Relaxed structures from a DFT study of these cases:
- an N vacancy with added H near the interface of pseudomorphic Al0.25Ga0.75N on GaN(0001)
- an N vacancy near the interface of pseudomorphic Al0.25Ga0.75N on GaN(0001)

They can include metastable forms and reference structures, such as a clean host or a free molecule. Learned potentials proposed many of the starting structures, and made any amorphous part.

A periodic cell (Al20Ga140HN159, charge +3, net moment 1 μB), relaxed in HSE06:
320
Lattice="12.7344 0 0 0 11.0283 0 0 0 25.7721" pbc="T T T"
N 0 1.842 0.726
N 3.183 1.838 0.674
N 6.366 1.839 0.713
N 9.551 1.839 0.679
N 1.588 4.592 0.725
N 4.777 4.594 0.716
N 7.959 4.593 0.721
N 11.145 4.593 0.728
N 12.733 7.35 0.679
N 3.183 7.354 0.716
N 6.367 7.352 0.67
N 9.552 7.353 0.721
N 1.594 10.108 0.716
N 4.774 10.107 0.713
N 7.96 10.107 0.714
N 11.139 10.109 0.718
Ga 1.598 0.92 1.329
Ga 4.772 0.919 1.326
Ga 7.96 0.919 1.326
Ga 11.137 0.92 1.33
Ga 3.185 3.67 1.329
Ga 6.366 3.674 1.338
Ga 9.55 3.671 1.335
Ga 1.589 6.436 1.33
Ga 4.781 6.436 1.326
Ga 7.951 6.436 1.327
Ga 11.146 6.434 1.336
Ga 0 9.186 1.325
Ga 3.185 9.19 1.339
Ga 6.366 9.184 1.328
Ga 9.548 9.191 1.339
Ga 0 3.676 1.352
N 1.596 0.917 3.297
N 4.778 0.917 3.288
N 7.959 0.916 3.289
N 11.144 0.916 3.299
N 0.001 3.675 3.328
N 3.187 3.673 3.297
N 6.369 3.672 3.296
N 9.556 3.674 3.312
N 1.595 6.432 3.298
N 4.782 6.433 3.288
N 7.956 6.433 3.29
N 11.145 6.428 3.312
N 0.002 9.188 3.287
N 3.188 9.189 3.296
N 6.369 9.186 3.29
N 9.55 9.189 3.298
Ga 0.004 1.825 3.911
Ga 3.192 1.833 3.909
Ga 6.368 1.834 3.912
Ga 9.546 1.827 3.906
Ga 1.605 4.597 3.91
Ga 4.783 4.597 3.907
Ga 7.953 4.598 3.906
Ga 11.143 4.594 3.923
Ga 0.007 7.357 3.906
Ga 3.195 7.353 3.908
Ga 6.367 7.353 3.917
Ga 9.543 7.354 3.906
Ga 1.597 10.102 3.907
Ga 4.78 10.108 3.913
Ga 7.956 10.107 3.913
Ga 11.144 10.101 3.908
N 0.006 1.823 5.904
N 3.196 1.832 5.873
N 6.371 1.836 5.88
N 9.545 1.823 5.874
N 1.607 4.595 5.904
N 4.788 4.598 5.873
N 7.954 4.598 5.876
N 6.371 7.35 5.883
N 0.01 7.361 5.874
N 3.197 7.352 5.873
N 9.543 7.354 5.877
N 1.6 10.098 5.873
N 4.782 10.107 5.878
N 7.958 10.105 5.88
N 11.144 10.097 5.876
N 11.152 4.589 5.961
Ga 0.04 3.652 6.446
Ga 1.622 0.897 6.48
Ga 4.787 0.911 6.502
Ga 7.949 0.907 6.503
Ga 11.128 0.898 6.481
Ga 9.508 3.646 6.458
Ga 3.218 3.663 6.481
Ga 6.367 3.67 6.501
Ga 4.783 6.431 6.502
Ga 7.955 6.433 6.503
Ga 1.606 6.455 6.481
Ga 11.145 6.484 6.458
Ga 0.007 9.199 6.5
Ga 3.197 9.187 6.499
Ga 6.368 9.186 6.505
Ga 9.545 9.192 6.502
N 1.625 0.892 8.444
N 11.118 0.891 8.447
N 3.225 3.661 8.444
N 1.604 6.467 8.446
N 4.785 0.915 8.467
N 7.959 0.913 8.47
N 6.381 3.669 8.471
N 9.531 3.655 8.466
N 4.782 6.428 8.47
N 7.963 6.427 8.471
N 11.147 6.461 8.466
N 0.003 9.192 8.47
N 3.198 9.189 8.468
N 6.37 9.185 8.47
N 9.546 9.181 8.473
N 0.028 3.66 8.633
Ga 11.117 4.609 8.678
Ga 0.005 1.697 9.012
Ga 1.717 4.66 9.012
Ga 3.203 1.828 9.089
Ga 6.37 1.831 9.101
Ga 9.542 1.812 9.098
Ga 4.803 4.596 9.097
Ga 7.946 4.603 9.103
Ga 0.018 7.366 9.096
Ga 3.21 7.366 9.099
Ga 6.368 7.354 9.099
Ga 9.529 7.357 9.103
Ga 1.61 10.088 9.097
Ga 4.787 10.11 9.1
Ga 7.952 10.105 9.1
Ga 11.134 10.084 9.1
Ga 0.078 3.631 10.922
N 0.003 1.768 11.007
N 1.653 4.627 11.006
N 3.181 1.84 11.052
N 6.367 1.836 11.064
N 9.547 1.832 11.058
N 4.777 4.598 11.061
N 7.962 4.599 11.066
N 3.182 7.349 11.063
N 9.546 7.348 11.066
N 0.002 7.357 11.057
N 6.367 7.35 11.06
N 1.594 10.107 11.061
N 4.778 10.111 11.063
N 7.952 10.108 11.062
N 11.142 10.11 11.066
N 11.194 4.565 11.378
Ga 1.612 0.908 11.689
Ga 4.776 0.916 11.702
Ga 7.944 0.907 11.707
Ga 11.129 0.914 11.695
Ga 9.468 3.628 11.723
Ga 3.203 3.666 11.689
Ga 6.356 3.67 11.69
Ga 1.592 6.448 11.694
Ga 4.778 6.436 11.701
Ga 7.946 6.439 11.713
Ga 11.14 6.528 11.723
Ga 0.005 9.204 11.703
Ga 3.191 9.19 11.688
Ga 6.362 9.187 11.705
Ga 9.538 9.202 11.691
H 11.481 4.4 12.352
N 6.353 3.674 13.637
N 3.175 9.195 13.636
N 9.541 9.204 13.638
N 4.731 0.943 13.662
N 7.986 0.945 13.666
N 1.608 0.95 13.653
N 11.109 0.957 13.658
N 3.16 3.643 13.653
N 9.533 3.644 13.687
N 1.539 6.444 13.656
N 4.794 6.452 13.663
N 7.919 6.454 13.671
N 11.159 6.465 13.687
N 6.359 9.161 13.664
N 12.726 9.156 13.665
Al 3.181 1.838 14.284
Ga 6.356 1.838 14.297
Al 9.533 1.835 14.302
Ga 4.785 4.606 14.297
Ga 7.905 4.609 14.314
Ga 3.195 7.373 14.296
Al 6.354 7.364 14.281
Ga 9.507 7.391 14.314
Al 12.727 7.363 14.301
Ga 1.593 10.09 14.298
Ga 4.77 10.115 14.293
Ga 7.943 10.118 14.297
Ga 11.128 10.092 14.3
Ga 12.729 1.691 14.358
Ga 1.714 4.674 14.357
Ga 10.94 4.711 14.437
N 3.173 1.843 16.166
N 9.541 1.842 16.18
N 6.357 1.878 16.242
N 12.724 1.881 16.248
N 1.548 4.583 16.247
N 4.791 4.58 16.239
N 3.17 7.39 16.239
N 6.356 7.354 16.168
N 12.725 7.36 16.179
N 1.613 10.101 16.24
N 4.735 10.095 16.24
N 7.979 10.096 16.243
N 11.104 10.101 16.242
N 7.916 4.583 16.252
N 11.151 4.59 16.293
N 9.54 7.394 16.253
Ga 1.611 0.922 16.88
Ga 4.764 0.923 16.863
Ga 7.947 0.922 16.869
Ga 11.107 0.92 16.885
Ga 3.19 3.658 16.879
Al 6.352 3.676 16.864
Ga 9.509 3.653 16.902
Al 12.726 3.681 16.868
Ga 4.775 6.443 16.865
Ga 7.934 6.446 16.875
Ga 1.575 6.463 16.884
Ga 11.141 6.48 16.903
Al 3.179 9.196 16.857
Ga 6.356 9.185 16.863
Al 9.536 9.201 16.865
Ga 12.727 9.196 16.872
N 6.357 3.68 18.743
N 12.726 3.68 18.74
N 3.174 9.193 18.738
N 9.544 9.196 18.744
N 1.615 0.943 18.812
N 4.734 0.942 18.807
N 7.983 0.942 18.811
N 11.103 0.942 18.817
N 3.173 3.643 18.812
N 9.54 3.641 18.828
N 1.55 6.455 18.816
N 4.798 6.455 18.808
N 7.918 6.456 18.815
N 11.167 6.459 18.828
N 6.359 9.157 18.807
N 12.727 9.158 18.812
Al 3.179 1.84 19.429
Ga 6.358 1.849 19.429
Al 9.539 1.838 19.436
Ga 12.727 1.85 19.436
Ga 1.577 4.594 19.435
Ga 4.775 4.597 19.431
Ga 7.937 4.597 19.438
Ga 11.142 4.595 19.438
Ga 3.179 7.366 19.43
Al 6.358 7.357 19.425
Ga 9.537 7.369 19.438
Al 12.729 7.36 19.436
Ga 1.593 10.107 19.432
Ga 4.761 10.108 19.424
Ga 7.956 10.109 19.429
Ga 11.127 10.107 19.436
N 3.177 1.841 21.307
N 9.546 1.84 21.313
N 6.361 7.354 21.306
N 12.73 7.355 21.313
N 6.361 1.877 21.375
N 12.729 1.879 21.378
N 1.553 4.579 21.378
N 4.801 4.579 21.376
N 7.92 4.579 21.381
N 11.17 4.579 21.381
N 3.177 7.392 21.376
N 9.545 7.392 21.381
N 1.618 10.094 21.377
N 4.737 10.093 21.372
N 7.986 10.093 21.375
N 11.105 10.094 21.38
Ga 1.595 0.926 21.988
Ga 4.762 0.925 21.984
Ga 7.96 0.925 21.987
Ga 11.13 0.926 21.99
Ga 3.178 3.669 21.987
Al 6.361 3.678 21.987
Ga 9.544 3.669 21.99
Al 12.729 3.679 21.992
Ga 1.58 6.44 21.989
Ga 4.778 6.44 21.985
Ga 7.944 6.441 21.988
Ga 11.145 6.441 21.99
Al 3.179 9.193 21.984
Ga 6.361 9.184 21.982
Al 9.544 9.193 21.988
Ga 12.73 9.184 21.99
N 1.622 0.941 23.938
N 4.737 0.94 23.934
N 7.991 0.94 23.937
N 11.106 0.941 23.941
N 3.179 3.638 23.938
N 9.549 3.638 23.941
N 6.364 3.677 23.875
N 12.731 3.677 23.88
N 1.554 6.452 23.94
N 4.806 6.454 23.935
N 7.922 6.454 23.939
N 11.174 6.452 23.941
N 3.18 9.191 23.873
N 6.364 9.152 23.933
N 9.548 9.191 23.876
N 12.731 9.151 23.94
Al 3.181 1.839 24.545
Ga 6.364 1.843 24.533
Al 9.548 1.839 24.548
Ga 12.732 1.845 24.541
Ga 1.584 4.593 24.54
Ga 4.777 4.594 24.534
Ga 7.952 4.593 24.537
Ga 11.144 4.593 24.542
Ga 3.181 7.358 24.534
Al 6.364 7.354 24.543
Ga 9.548 7.358 24.538
Al 12.731 7.352 24.548
Ga 1.594 10.108 24.535
Ga 4.769 10.107 24.532
Ga 7.959 10.107 24.533
Ga 11.135 10.108 24.536
